DFT results

La4Pt4SbAs3 (space group Imm2)
functional: r2SCAN
mean separation ⟨d⟩ between antimony and its 3 closest neighbors: 2.629 angstrom

Hg3Sb2AsP3 (space group Cm)
functional: rVV10
mean separation ⟨d⟩ between antimony and its 3 closest neighbors: 2.619 angstrom

BiSbIn2O6 (space group Pmn21)
functional: r2SCAN
mean separation ⟨d⟩ between antimony and its 3 closest neighbors: 2.061 angstrom